compound  symmetry  functional  remark  result
Hf2ZrIr2In3  Amm2, No. 38  r2SCAN  metallic, and in good metals electrons carry most of the heat  bulk-to-shear modulus ratio 2.24; longitudinal wave velocity 4.27 km/s; transverse acoustic velocity 2.26 km/s; mean sound velocity vm 2.52 km/s; Debye characteristic temperature 278 K; lower limit of lattice thermal conductivity 0.67 W/m-K
Ca2Ag3Au4  Fmmm, No. 69  r2SCAN  -  Bader volume averaged over Ca sites 13.6 Å^3; Bader volume averaged over Ag sites 19.8 Å^3; Bader volume averaged over Au sites 24.0 Å^3